With r²SCAN, we obtain for palladium(II) sulfate (PdSO₄) (#15) a bulk modulus of 26 GPa.
With r²SCAN, we obtain for HfZr2AuN (P4/mmm) a bulk modulus of 175 GPa.
With r²SCAN, we obtain for Mo₂V₄Ti₃ (#12) a bulk modulus of 146 GPa.
With r²SCAN, we obtain for In₃Au₂ (#194) a bulk modulus of 77 GPa.
Calculations on Zr9Co2P4 (P4/mbm) with r²SCAN yield a bulk modulus of 143 GPa.
Calculations on ZnCuZr (#189) with r²SCAN yield a bulk modulus of 130 GPa.
With r²SCAN, we obtain for Al₈Cu₄Th (#139) a bulk modulus of 115 GPa.
With r²SCAN, we obtain for L12 Ir₃Ti a bulk modulus of 320 GPa.
With r²SCAN+U, we obtain for LaFe3(BO3)4 (R32) a bulk modulus of 174 GPa.
With r²SCAN, we obtain for GaZn₂Ir₄Mg (#123) a bulk modulus of 214 GPa.
Calculations on BaMgAu2In (I-4m2) with r²SCAN yield a bulk modulus of 56 GPa.
With r²SCAN+U, we obtain for double perovskite MoFeCa₂O₆ a bulk modulus of 149 GPa.
Calculations on NbRhSn (F-43m) with r²SCAN yield a bulk modulus of 170 GPa.
With r²SCAN, we obtain for MgScB₄ (#191) a bulk modulus of 171 GPa.
Calculations on titanium sesquisulfide (Ti₂S₃) (#9) with r²SCAN yield a bulk modulus of 81 GPa.
Calculations on itsiite (CaBa₂Si₄B₂O₁₄) with r²SCAN yield a bulk modulus of 94 GPa.
With r²SCAN+U, we obtain for potassium lead hexanitronickelate(II) (K₂PbNi(NO₂)₆) (#202) a bulk modulus of 38 GPa.
Calculations on Ga₅Pd₂Sr (#71) with r²SCAN yield a bulk modulus of 79 GPa.
Calculations on RbHSeO4 (P1) with r²SCAN yield a bulk modulus of 20 GPa.
With r²SCAN+rVV10, we obtain for BiSb₅ (#9) a bulk modulus of 37 GPa.
With r²SCAN, we obtain for ordered ScAs₀.₇₅P₀.₂₅ (#65) a bulk modulus of 94 GPa.
Calculations on Rh₄ScLa₂As₃ (#115) with r²SCAN yield a bulk modulus of 133 GPa.
With r²SCAN, we obtain for SnSrBaGe (#38) a bulk modulus of 34 GPa.
Calculations on GaSr₆N₂ (#12) with r²SCAN+rVV10 yield a bulk modulus of 31 GPa.
With r²SCAN+rVV10, we obtain for Eu₃As₂S₈ (#167) a bulk modulus of 33 GPa.
With r²SCAN, we obtain for Sn₂PtRhSr (#129) a bulk modulus of 100 GPa.
With r²SCAN, we obtain for RhCo₃As₄ (#6) a bulk modulus of 161 GPa.
Calculations on Sr2InRhO6 (P21/c) with r²SCAN yield a bulk modulus of 153 GPa.
With r²SCAN, we obtain for D023-ZrGa3 (I4/mmm) a bulk modulus of 107 GPa.
Calculations on GaBiO₄ (#65) with r²SCAN yield a bulk modulus of 181 GPa.
Calculations on La3Fe2Al3 (C2/m) with r²SCAN yield a bulk modulus of 55 GPa.
With r²SCAN, we obtain for Rh₃YbB₂ (#191) a bulk modulus of 216 GPa.